First-principles data

DFT (r2SCAN) run on fluorinated monoclinic HfO2(-111) with 18.3 × 10¹⁴ F atoms/cm², one impact of a neutral 25 eV Ar atom, incident along the normal, aimed at a point 0.1 Å from the middle of the widest gap between the top atoms, on a line that passes 1.73 Å from F 1.0 Å above the top and 1.85 Å from F 0.3 Å above the top, slab at 0 K (remark: not checked against measurements; one trajectory, not a mean; too near zero to tell its sign) finished: net impact-induced energy change after slab relaxation, counting departed species at rest and taking the unimpacted slab plus free projectile as zero = -0.01 eV